Computed values

r2SCAN ΔSCF gives an O atom (of a hydroxyl; neighbours Zn at 2.03 Å (which has 3 O), In at 2.26 Å (5 O), In at 2.27 Å (6 O); H at 0.987 Å; 0.99 Å from the defect) at an O vacancy holding two H (charge +2; as one H on metal and a hydroxyl; the missing O was bonded to 3 In and 1 Zn; nearest metals In at 1.8 Å, Zn at 2.0 Å, In at 2.4 Å, In at 2.6 Å and Ga at 3.5 Å) in InGaZnO₄ with an amorphous structure (remark: a learned potential made the glass; includes a lasting rearrangement of the glass; without the cell's charged background, about 0.2 eV higher per unit of positive charge) a core-level O 1s binding-energy shift (relative to its element's mean in the defect-free film) of 1.92 eV.